DFT results

a Ga vacancy with added 3 H near the interface of Si3N4 on the polar faces of Al0.25Ga0.75N (depth 3.2 Å in Al₀.₂₅Ga₀.₇₅N from interface 1 between metal-polar (0001) Al₀.₂₅Ga₀.₇₅N and Si₃N₄) was studied in DFT-r2SCAN (remark: one site in one model; not checked against measurements), where its EB (positive = exothermic binding) from 3 atomic H, same charge 0 on both sides of the reaction equals 13.77 eV, its binding energy vs. 3 free H atoms (bound if > 0), Fermi energy at the centre of the Al₀.₂₅Ga₀.₇₅N gap equals 13.43 eV and its Eb(3 H), free-atom reference, positive if bound, EF at EC(Al₀.₂₅Ga₀.₇₅N) equals 9.53 eV.

Within DFT-HSE06, a Ga vacancy decorated with 3 H near the a-Al₂O₃/a-InGaZnO₄ heterointerface (at a depth of 2.2 Å in amorphous InGaZnO₄ from interface 1) (remark: one site in one model; includes a wider rearrangement of the stack; an unsure charge correction; not checked against measurements) is found to have an Eb relative to 3 free H atoms (positive if bound), EF at the VBM of a-InGaZnO₄ of 13.94 eV.

Within HISS, a Ga vacancy with 3 extra H atoms near the Al₂O₃/GaN(0001) interface (Ga-face GaN(0001)/Al₂O₃, interface no. 1, 3.4 Å on the GaN side) (remark: one site in one model; includes a wider rearrangement of the stack; not checked against measurements) is found to have an EB (positive = exothermic binding) from 3 atomic H, same charge 0 on both sides of the reaction of 14.54 eV and an Eb(3 H), free-atom reference, positive if bound, EF at EC(GaN) of 8.75 eV.